At the PBE level, Ga₃As₂N (#36) (remark: doubtful: it includes the strain energy of another functional's geometry) shows a ΔE_mix vs. P63mc GaN and P63mc GaAs of 106.1 meV/atom.